Computed values

With r2SCAN+rVV10, we obtain for C20H18F4N2NiO6 (space group P-1) a Bader partial charge averaged over N sites of -1.32 e, a Bader partial charge averaged over H sites of 0.14 e, a Bader partial charge averaged over Ni sites of 1.32 e, a Bader partial charge averaged over C sites of 0.45 e, a Bader partial charge averaged over O sites of -1.22 e and a Bader partial charge averaged over F sites of -0.68 e.
With r2SCAN meta-GGA, we obtain for Y2MnNi3Ge4 (space group P-4m2) a magnetic moment per atom of 0.00 Bohr magnetons per atom.
Calculations on Na2Li2TiSe4 (space group I-42m) with r2SCAN+rVV10 yield a CBM effective mass of 2.70 m_0.
Calculations on Rb2BaSrBr6 (space group P21/c) with r2SCAN+rVV10 shifted to the HSE06 gap yield a photon energy at which the direct absorption coefficient reaches 1 μm⁻¹ of 5.84 eV, a calculated excess of the optical onset over the energy gap of 0.07 eV, a photon energy at which the direct absorption coefficient reaches 10 μm⁻¹ of 6.57 eV, a 589 nm absorption coefficient due to k-conserving transitions of 0.00 per μm and a maximum theoretical PV efficiency for a 0.5-micrometer-thick absorber (direct absorption only) of 0.0 %.
Calculations on Ba3AlO5 (space group I4/mcm) with r2SCAN meta-GGA yield a Bader partial charge averaged over Ba sites of 1.56 e, a Bader partial charge averaged over Al sites of 2.53 e and a Bader partial charge averaged over O sites of -1.44 e.
With r2SCAN+rVV10, we obtain for YVSeS3 (space group P-1) a modulus of rigidity of 10.7 GPa, a Young modulus of 27.3 GPa, a negative ratio of transverse to axial strain of 0.28, a mass density of 3.46 g cm⁻³, a bulk modulus of 19.1 GPa and a universal anisotropy factor A_U of 2.4.
Calculations on Sr7CaPd2O12 (space group R32) with r2SCAN shifted to the HSE06 gap yield a photon energy at which the direct absorption coefficient reaches 1 μm⁻¹ of 3.72 eV, a calculated excess of the optical onset over the energy gap of 0.28 eV, a photon energy at which the direct absorption coefficient reaches 10 μm⁻¹ of 3.99 eV, a 589 nm absorption coefficient due to k-conserving transitions of 0.00 per μm and a maximum theoretical PV efficiency for a 0.5-micrometer-thick absorber (direct absorption only) of 0.6 %.
With HSE06 hybrid DFT, we obtain for Ba4Nb3VO12 (space group Im-3m) a magnitude of the largest V magnetic moment within atomic spheres of 2.00 Bohr magnetons.
With r2SCAN shifted to the HSE06 gap, we obtain for PmAg2PuO6 (space group R-3) (remark: 4f levels left out) a calculated excess of the optical onset over the energy gap of 0.02 eV, a photon energy at which the direct absorption coefficient reaches 10 μm⁻¹ of 2.48 eV, a 589 nm absorption coefficient due to k-conserving transitions of 0.00 per μm and a maximum theoretical PV efficiency for a 0.5-micrometer-thick absorber (direct absorption only) of 14.5 %.
With r2SCAN meta-GGA, we obtain for VMoCr2 (space group F-43m) a N_3d(E_F) of V in states/(eV·V atom) of 1.07, a N_4d(E_F) of Mo in states/(eV·Mo atom) of 0.56 and a N_3d(E_F) of Cr in states/(eV·Cr atom) of 0.75.
Calculations on SrCa2Ag3 (space group P4/mmm) with r2SCAN meta-GGA yield an average volume per atom of 26.5 Å³/atom.
Calculations on Gd3MoO7 (space group Pnma) with r2SCAN+U shifted to the HSE06 gap yield a long-wavelength limit of the optical refractive index n_∞ of 2.22, a high-frequency relative permittivity of 4.94, an index of refraction n for 589 nm light of 2.28, a long-wavelength refractive-index anisotropy of 0.113, a birefringence Δn at 589 nm of 0.108 and a photon energy at which the direct absorption coefficient reaches 1 μm⁻¹ of 1.92 eV.
Calculations on AsPO5 (space group P212121) with r2SCAN meta-GGA yield a conduction-band density-of-states effective mass of 0.52 m_0, an effective density of states in the conduction band at 300 K of 9.5e+18 cm^-3, an energy separation between the two lowest conduction bands of 1.49 eV, an effective mass (holes) of 6.8 m_0, a m_dh* of 11 m_0 and a 300 K effective density of valence-band states N_V of 9.8e+20 cm^-3.
With r2SCAN meta-GGA, we obtain for MnIr3Al4 (space group Pmmm) a real part of the dielectric function at 633 nm of 0.30 and an imaginary permittivity ε″ at 633 nm of 14.
With r2SCAN meta-GGA, we obtain for LuCm(PO4)2 (space group I-4m2) an electron m* (∥ c) of 34 m_0.
Calculations on RbBiMnSe3 (space group P21/m) with r2SCAN+rVV10 yield an E_f of -0.92 eV per atom.